Computed values

Task: estimate the DFT (LDA) result for BiCuSeTe (R-3m).
Answer: directionally averaged hole effective mass (harmonic mean) 0.167 m_0

Task: estimate the r2SCAN+D3(BJ) result for HfTi2TaS2Te5Se (Pm).
Answer: electronic density of states near the Fermi level (within about 0.4 eV) 0.443 states/eV per atom and excess enthalpy over a mechanical mixture of Pm Hf3TaS2Te5Se and Pm Ti3TaS2Te5Se -11.73 meV per atom

Task: estimate the optB88-vdW result for a lead-for-tin substitution in Sn4MoNb (I4/mcm) (on 1 of 16 sublattice sites).
Answer: electronic density of states near the Fermi level (within about 0.4 eV) 0.612 states/eV per atom

Q: What does SCAN+rVV10 give for Co3RhLa2As4 (C222)?
A: The electronic density of states near the Fermi level (within about 0.4 eV) is 0.559 states/eV per atom, the electron spin polarization in an energy window around E_F is -0.64 % and the largest single-site spin moment (m_max) is 1.379 μ_B.

Q: What does PET-OMat-S (machine-learned potential) give for the neutral nitrogen vacancy (site 2 of 7) in InSc5YN7 (R3m) (42-atom host supercell, chemical potentials taken from the elemental phases)?
A: The defect formation enthalpy ΔH_f is 3.56 eV.

Q: What does hybrid DFT (HSE06) give for Ni7Pt4Fe5 (Pmmm)?
A: The formation energy is -0.41 eV/atom.

Task: estimate the hybrid DFT (HSE06) result for MgK2H3F (100) (Immm) (d_slab = 9.9 Å).
Answer: theoretical electronic band gap 3.97 eV

Q: What does EAM (force field) give for Co2Pt2Ni5 (C2/m)?
A: The V/N is 11.5 Å^3/atom.

Q: What does B3LYP give for Hg4Cd2MgTe7 (Cm)?
A: The theoretical largest energy gap near the Fermi level is 1.048 eV and the theoretical energy of the lowest unoccupied state relative to the highest occupied state is 1.048 eV.

Q: What does r2SCAN+SOC give for W2TaTi (F-43m)?
A: The formation energy is -0.01 eV/atom.

Task: estimate the hybrid DFT (HSE06) result for rutile MgF2 (110) (P42/mnm) (d_slab = 13.1 Å).
Answer: average nearest-neighbour interatomic distance 1.954 Å, slab thickness d between the centres of the outermost atoms 12.50 Å and minimum interatomic distance 1.893 Å

Task: estimate the hybrid DFT (HSE06) result for NbTa3Sr4O14 (Amm2).
Answer: theoretical electronic band gap 4.27 eV

Task: estimate the mTASK result for a sheet of NdBr3 (Cmcm) (1 layer) (remark: doubtful).
Answer: electron band mass 3.33 m_0

Task: estimate the r2SCAN+D3(BJ) result for ZnAuPdSc (110) (F-43m) (d_slab = 6.8 Å).
Answer: WF 4.08 eV

Q: What does hybrid DFT (HSE06) give for Cu6Ag2RhNi3 (I4mm)?
A: The theoretical electronic band gap is 0.00 eV.

Q: What does PBEsol+DMFT give for a lead-for-aluminum substitution in AlPt2Co (P4/mmm) (on 1 of 8 sublattice sites)?
A: The maximum PM-phase persistent d-shell moment is 1.764 μ_B and the largest instantaneous d-shell moment m_inst is 1.940 μ_B.